Computed values

tetragonal EuBi2O4Cl (P4/mmm, #123), neutral Bi antisite on the Eu site, 32-atom cell by r2SCAN -> N(E) within ~0.4 eV of EF 0.118 states/eV per atom, spin polarization P close to the Fermi level 84.94 %, total spin magnetic moment of the cell 18 Bohr magnetons, maximum atom-resolved spin moment 5.881 Bohr magnetons